Relaxed structures from a DFT study of one impact of a neutral 5 eV F atom on a monolayer of MoS2; incident along the normal, aimed at a point 0.1 Å from the highest Mo atom, on a line that passes 1.77 Å from S at the top and 1.80 Å from S at the top

They can include metastable forms, forms that only their symmetry keeps from distorting, and reference structures, such as a clean host or a free molecule. Many lattices were held, and may come from another functional. Learned potentials proposed many of the starting structures, and made any amorphous part.

A slab after an impact (1 F, 36 Mo and 72 S atoms, net moment 1 μB), relaxed in r2SCAN:
109
Lattice="-19.0391 0 0 -9.5196 -16.4884 0 0 0 17.1" pbc="T T F"
S -26.969 -15.574 2.004
S -23.796 -15.573 2.003
S -20.624 -15.572 1.999
S -17.451 -15.572 1.997
S -14.279 -15.571 1.996
S -11.104 -15.571 1.999
S -25.384 -12.826 2
S -22.211 -12.824 1.998
S -19.037 -12.824 1.997
S -15.865 -12.824 1.997
S -12.692 -12.824 1.997
S -9.518 -12.825 1.999
S -23.798 -10.077 1.997
S -20.624 -10.077 1.996
S -17.45 -10.076 1.996
S -14.278 -10.076 1.997
S -11.105 -10.076 1.998
S -7.932 -10.077 1.998
S -22.212 -7.33 1.995
S -19.038 -7.329 1.995
S -15.863 -7.327 1.998
S -12.691 -7.328 1.998
S -9.518 -7.329 1.997
S -6.346 -7.329 1.997
S -20.625 -4.581 1.995
S -17.451 -4.579 1.998
S -14.277 -4.579 2.002
S -11.105 -4.58 1.999
S -7.932 -4.581 1.997
S -4.759 -4.581 1.996
S -19.036 -1.832 2
S -15.865 -1.833 2
S -12.69 -1.832 2.001
S -9.517 -1.832 1.998
S -6.345 -1.832 1.996
S -3.173 -1.833 1.996
Mo -25.383 -14.656 3.56
Mo -22.208 -14.653 3.556
Mo -19.036 -14.655 3.554
Mo -15.865 -14.656 3.553
Mo -12.693 -14.656 3.554
Mo -9.518 -14.654 3.557
Mo -23.797 -11.908 3.554
Mo -20.624 -11.908 3.553
Mo -17.451 -11.908 3.553
Mo -14.279 -11.907 3.553
Mo -11.105 -11.908 3.554
Mo -7.932 -11.908 3.555
Mo -22.211 -9.161 3.552
Mo -19.038 -9.161 3.552
Mo -15.864 -9.16 3.553
Mo -12.691 -9.161 3.554
Mo -9.518 -9.16 3.554
Mo -6.345 -9.16 3.553
Mo -20.625 -6.413 3.551
Mo -17.453 -6.414 3.553
Mo -14.276 -6.413 3.556
Mo -11.104 -6.413 3.554
Mo -7.932 -6.413 3.553
Mo -4.759 -6.413 3.552
Mo -19.04 -3.666 3.554
Mo -15.867 -3.667 3.562
Mo -12.689 -3.664 3.558
Mo -9.517 -3.664 3.555
Mo -6.345 -3.665 3.553
Mo -3.173 -3.666 3.552
Mo -17.455 -0.918 3.564
Mo -14.274 -0.916 3.559
Mo -11.099 -0.916 3.556
Mo -7.931 -0.916 3.553
Mo -4.76 -0.915 3.552
Mo -1.59 -0.917 3.553
S -26.972 -15.564 5.118
S -23.793 -15.564 5.116
S -20.621 -15.571 5.112
S -17.45 -15.571 5.11
S -14.279 -15.572 5.109
S -11.108 -15.573 5.112
S -25.383 -12.822 5.112
S -22.209 -12.821 5.111
S -19.037 -12.823 5.11
S -15.865 -12.824 5.11
S -12.693 -12.824 5.11
S -9.518 -12.822 5.112
S -23.797 -10.076 5.11
S -20.624 -10.076 5.108
S -17.451 -10.076 5.108
S -14.279 -10.076 5.11
S -11.105 -10.077 5.111
S -7.931 -10.076 5.11
S -22.211 -7.329 5.108
S -19.04 -7.33 5.108
S -15.866 -7.329 5.11
S -12.69 -7.33 5.111
S -9.517 -7.329 5.11
S -6.345 -7.329 5.109
S -20.626 -4.583 5.109
S -17.459 -4.589 5.113
S -14.273 -4.585 5.115
S -11.102 -4.582 5.112
S -7.93 -4.581 5.11
S -4.758 -4.582 5.108
S -19.051 -1.837 5.116
S -15.871 -1.845 5.074
S -12.68 -1.834 5.115
S -9.514 -1.833 5.112
S -6.345 -1.832 5.109
S -3.175 -1.834 5.11
F -16.045 -2.187 6.901
